Computed values

compound; space group; method; mean Bader charge (Li) [e]; mean Bader charge (Mg) [e]; mean Bader charge (Sn) [e]; mean Bader charge (S) [e]
Li2MgSnS4; I-4; r2SCAN; 0.89; 1.67; 1.63; -1.27